rutile-type SiO2 by SevenNet-0 (machine-learned potential) -> energy relative to the P41212 structure 198.8 meV/atom